First-principles data

Cd knock-out event in GaP at +1% lattice strain by PBEsol Born-Oppenheimer dynamics => displacement threshold 6.74 eV
Tl knocked out of GaAs at −2.5% strain by VASP (LDA) => displacement threshold 13.4 eV, least electron energy that displaces 728 keV, energy of the Frenkel pair 4.97 eV, pair's relaxation volume -7.45 Å³